First-principles data

Ta<sub>3</sub>Nb<sub>4</sub> (I4/mmm), +1.5% biaxial strain in the (110) plane, other dimensions held
functional: mBEEF
computed band gap: 0.00 eV